In₄Ga₄Se₇Te (P1), Tl_In (site 1 of 4), 1 out of 8 / rVV10 / substitution energy E_sub: 0.69 eV
ReSTe (F4̄3m), Rh_Re, 1 out of 16 / LDA / computed gap between the highest occupied and lowest unoccupied levels: 0.157 eV
Ba₂SnBi₂ (100) (Cmc2₁), 7.0 Å slab / HISS (remark: doubtful) / electron affinity (EA): 2.70 eV
Ag₂CuTaTe₄ (P4̄2m) / vdW-DF-cx / VRH shear modulus G: 12.05 GPa / E_Hill: 31.87 GPa / elastic tensor component C11: 53.93 GPa / elastic tensor component C12: 18.33 GPa / elastic tensor component C13: 18.48 GPa / elastic tensor component C33: 50.48 GPa
YCuBC (P4/nmm), Co substituting for Cu, 1 in 8 / HSE06 (remark: doubtful: a missing or small moment may come from starting with too little spin, or none) / substitution energy E_sub: 0.16 eV
Fr₂NaFeCl₆ (Fm3̄m) / PBEsol / K0: 23 GPa
Cd₄HgS₃Te₂ (Cm), V_Cd× (next to 3 S and 1 Te), 30-atom supercell, referenced to the pure elements / PBEsol+D3 (remark: doubtful: it includes the strain energy of another functional's geometry) / ΔEf: 3.38 eV
Fr2AgAsBr6 (Fm-3m), Ba substituting for Fr, 1 in 8 / r²SCAN / a-axis lattice constant: 11.00 Å / mean dopant–neighbour distance over the 12 closest atoms: 3.719 Å / relative change in volume per atom: -0.611 %
MgScRhPd (110) (F4̄3m), 6.7 Å slab / BLYP / DOS near EF (about ±0.2 eV): 0.519 states/eV per atom
Ca₂Cu₂Ga (100) (Immm), 8.5 Å slab / LDA / workfunction: 2.94 eV
BaMnFeP2 (I-4m2) / PBEsol / E_form: -0.87 eV/atom
Mn₆Co₆WGe₅ (P6̄2m), middle impurity pair / AM05 / DOS near EF (about ±0.4 eV): 0.934 states/eV per atom / spin polarisation of the electronic states near the Fermi level: -15.36 % / highest spin moment of any atom: 2.567 μ_B
Ti2CSn (C2/m) / HSE06 / Debye characteristic temperature from elastic data: 445.6 K
LiRhGa₂ (Fm3̄m), Pd_Rh, 1 out of 8 / r2SCAN+rVV10 / DOS near EF (about ±0.4 eV): 0.345 states/eV per atom
Rh₃Pt (100) (I4/mmm), 7.6 Å slab / r2SCAN+D3(BJ)-ATM / DOS near EF (about ±0.2 eV): 1.697 states/eV per atom
Ga₃P₂As (Cc) / DD-RSH-CAM / computed largest spacing between adjacent energy levels near the Fermi level: 2.175 eV / computed gap between the highest occupied and lowest unoccupied levels: 2.175 eV
Ga₂B₅N₆P (R3m), C_N (site 1 of 6), 16.7% C substitution / r²SCAN / DOS near EF (about ±0.4 eV): 0.112 states/eV per atom
FeB (Cmcm), As_Fe, 1 out of 12 / PBEsol / DOS near EF (about ±0.4 eV): 0.665 states/eV per atom / spin polarisation of the electronic states near the Fermi level: -25.11 % / total magnetic moment per cell: 6.081 μ_B / highest spin moment of any atom: 0.866 μ_B
HfAu₆In (C2/m) / r2SCAN+SOC / DOS near EF (about ±0.4 eV): 0.245 states/eV per atom
Mo₃ReS₄Se₄ (Imm2), Reᵢ×, supercell of 24 atoms / r2SCAN+rVV10 (remark: doubtful: the cells may differ in a second way, such as a distortion that only some of them made, so their differences needn't come from the stated change) / maximum displacement of a host atom from its unrelaxed position: 1.132 Å
MgV₂Cl₆ (C2/m) / r²SCAN (remark: not the ground state; doubtful: it includes the strain energy of another functional's geometry) / E_form: -1.86 eV/atom
FeRuPd₂Ni₄B₄ (Amm2) / BEEF-vdW (remark: doubtful: it includes the strain energy of another functional's geometry) / E_form: -0.06 eV/atom
Ti₂VMo₅N₄ (Pmm2) / SG4 / DOS near EF (about ±0.4 eV): 0.565 states/eV per atom
Hf₂PdSi₂ (100) (C2/m), 13.4 Å slab / HSE06 / computed bandgap energy: 0.00 eV
Mg2HgZn2Se5 (I-4m2), P substituting for Se (next to 4 Mg), 1 in 25 / PBEsol / substitution energy E_sub: 2.83 eV
ScV4Ru5 (P4/mmm), (110) surface, 8.5 Å film / HISS / computed bandgap energy: 0.00 eV
In₂SeS, two-dimensional crystal / LDA / electron affinity (EA): 4.85 eV
Ta3B2 (P4/mbm), Ca substituting for Ta (12-fold site), 1 in 18 / GAM / DOS near EF (about ±0.4 eV): 0.361 states/eV per atom
HfTi₂SnS₈ (P2/m), V_S× (next to 2 Sn and 1 Ti), 24-atom supercell, referenced to the pure elements / rev-vdW-DF2 / ΔEf: 1.31 eV
TlNi₃O₆ (010) (C2/m), 16.9 Å slab / PBEsol / DOS near EF (about ±0.2 eV): 0.504 states/eV per atom / spin polarisation of the electronic states near the Fermi level: -30.43 % / highest spin moment of any atom: 0.570 μ_B
In₃As₂Sb (P3̄m1), In_As×, supercell of 24 atoms / LDA / DOS near EF (about ±0.4 eV): 0.465 states/eV per atom
Fe₄Pt₅Ni₄ (101) (I4/m), 10.3 Å slab / PET-OMat-S (machine-learned potential) / surface energy: 2.36 J m⁻²